HfFePt2 intermetallic [#123] / DFT (r2SCAN) / formation enthalpy: -0.8 eV atom⁻¹
Y2Au3Al [Fmmm] / DFT (r2SCAN) / formation enthalpy: -0.8 eV atom⁻¹
Sr3YCo2O8 [Pm] / r²SCAN+U / formation enthalpy: -2.5 eV atom⁻¹
CuYBaTe2S [#63] / r²SCAN+rVV10 / formation enthalpy: -1.6 eV atom⁻¹
Zr2TiIn intermetallic [#12] / DFT (r2SCAN) / formation enthalpy: -0.2 eV atom⁻¹
copper vanadium fluoride CuVF6 [#139] / DFT (r2SCAN) / formation enthalpy: -2.6 eV atom⁻¹
La5MgZn4 [P4/mmm] / DFT (r2SCAN) / formation enthalpy: -0.3 eV atom⁻¹
Pd3PtAu12 intermetallic [#123] / DFT (r2SCAN) / formation enthalpy: -0.1 eV atom⁻¹
Ca3RuN3 [Cmcm] / DFT (r2SCAN) / formation enthalpy: -0.9 eV atom⁻¹
C22H22I8N4S4 [P-1] / r²SCAN+rVV10 / formation enthalpy: 0.0 eV atom⁻¹
sodium scandium titanium telluride Na3Sc3TiTe8 [#166] / r²SCAN+rVV10 / formation enthalpy: -1.3 eV atom⁻¹
Ti3MoGa intermetallic [#12] / DFT (r2SCAN) / formation enthalpy: -0.3 eV atom⁻¹
LaCoIn2 intermetallic [#63] / DFT (r2SCAN) / formation enthalpy: -0.4 eV atom⁻¹
Hf2Zr7Rh2 intermetallic [#12] / DFT (r2SCAN) / formation enthalpy: -0.2 eV atom⁻¹
TiPdIn2 [P4/mmm] / DFT (r2SCAN) / formation enthalpy: -0.4 eV atom⁻¹
rubidium barium magnesium fluoride Rb3BaMg2F9 [#164] / DFT (r2SCAN) / formation enthalpy: -3.5 eV atom⁻¹